Calculated properties

Calculations on a two-dimensional structure of GeSb₂Se₄ (biaxial strain ε∥ = -2%) with rev-vdW-DF2 (remark: doubtful) yield an ionization energy of 5.66 eV.
With PBEsol, we obtain for a two-dimensional structure of TiZrHfSe₆ an ionization energy of 5.36 eV.